Calculated properties

At the r2SCAN level, the (010) surface of monoclinic Zr2AlSi2 [C2/c, #15] (d_slab = 10.4 Å) shows a density of states within about 0.2 eV of the Fermi level of 0.423 states/eV per atom.
According to PBEsol, tetragonal V5Al4 [I4/mmm, #139] has a density of states within about 0.2 eV of the Fermi level of 0.580 states/eV per atom, a shear modulus (Hill average) of 80.76 GPa, a Young's modulus (Hill average) of 205.3 GPa, an elastic constant C11 of 226.7 GPa, an elastic constant C12 of 101.9 GPa and an elastic constant C13 of 123.7 GPa.
At the r2SCAN level, Nb substituting for Sn in TlHSnF6 [P1] (1 in 4) shows a net spin moment of the cell of 1 μB and a largest spin moment on one atom of 0.802 μB.
According to vdW-DF2, hexagonal Ca3CoIn3Sn2 [P-62m, #189] has a density of states within about 0.4 eV of the Fermi level of 0.528 states/eV per atom.
According to r2SCAN, cubic Pd2CuSn [Fm-3m, #225] has a lattice constant a of 6.275 Å, a density of 10.62 g/cm³, a mean distance to the nearest neighbour of 2.717 Å and a mean distance from Pd to its 8 nearest neighbours of 2.717 Å. In the lab, Pd2CuSn (cabriite, Pmmm) shows a density of 11.1 g/cm³ (directly measured, natural mineral).
According to r2SCAN+rVV10, Ag on the Rh site (Ag_Rh) (site 1 of 5) in tetragonal FeIr3Rh12 [P4/mmm, #123] (8.33% Ag doping) has a density of states within about 0.4 eV of the Fermi level of 1.123 states/eV per atom, a spin polarisation near the Fermi level of -0.51 %, a net spin moment of the cell of 4.386 μB and a largest spin moment on one atom of 3.418 μB.
According to r2SCAN, Al on the Ga site (Al_Ga) in tetragonal AgCd2GaTe4 [I-42m, #121] (site fraction 1/4) has a substitution energy of -0.44 eV.
At the HSE06 level, a (010) film of LaYIrGa (about 10 Å thick (on the ordered crystal's own axes), with Sn for the outermost Ga) shows a work function of 3.12 eV.
According to BLYP, a two-dimensional (2D) nanosheet of ordered Zr0.5Ti0.5SSe (remark: doubtful: it includes the strain energy of another functional's geometry) has an energy of mixing from TiSSe and ZrSSe as such sheets of 19.75 meV/atom.
At the HSEsol level, the (110) surface of monoclinic SbAs2Se6 [C2/c, #15] (d_slab = 15.8 Å) (remark: doubtful) shows a density of states within about 0.2 eV of the Fermi level of 0.172 states/eV per atom.
According to r2SCAN, Ti on the Co site (Ti_Co) in hexagonal Co3Si [P6_3/mmc, #194] (site fraction 1/18) has a density of states within about 0.4 eV of the Fermi level of 1.009 states/eV per atom.
According to MACE-MPA-0 (machine-learned potential), trigonal SrMgZnSb2O8 [P3, #143] (remark: doubtful: the cell and its end members may not have kept one structure) has an energy of mixing from SrMg2Sb2O8 and SrZn2Sb2O8 in the P-3 structure of 0.434 meV/atom.